Computed values

LDA run on Hg3SeTe2 in P3m1, #156 finished: E_f = -0.17 eV/atom
MACE-MPA-0 (machine-learned potential) run on ZrSi7C8 in P3m1, #156 finished: E_f = -0.15 eV/atom
r²SCAN+rVV10 run on Ge3S2Se2Te2 in C2/m, #12 (remark: doubtful: it includes the strain energy of another functional's geometry) finished: E_f = -0.09 eV/atom
PET-OMat-S (machine-learned potential) run on Sc3GaN4 in P4/mmm finished: E_f = -1.45 eV/atom
GGA-PBEsol run on Sc2TiBiO6 in R3, #146 (remark: doubtful: it includes the strain energy of another functional's geometry) finished: E_f = -2.78 eV/atom
rVV10 run on SnZnSeTe in Pm, #6 finished: E_f = -0.34 eV/atom
PET-MAD-S 1.6 (machine-learned potential) run on LiAsSe2 in C2/m, started as C2/m finished: E_f = -0.63 eV/atom
MS2 run on Ba3Al2Sn2 in Immm (remark: doubtful: it includes the strain energy of another functional's geometry) finished: E_f = -0.60 eV/atom
SCAN run on titanium dioxide-II in Pbcn, #60 (remark: doubtful: it includes the strain energy of another functional's geometry) finished: E_f = -3.39 eV/atom [measured: TiO2 (phase not stated): formation enthalpy -944.7 kJ/mol, or -3.264 eV/atom (298 K)]
GGA-PBE run on rhenium ditelluride in R3m, #160 (remark: doubtful: it includes the strain energy of another functional's geometry) finished: E_f = 0.29 eV/atom
rVV10 run on HgSn2ZnSe4 in P4/nmm finished: E_f = -0.14 eV/atom
LDA run on TiWAl4 in Amm2, #38 (remark: doubtful: it includes the strain energy of another functional's geometry) finished: E_f = -0.22 eV/atom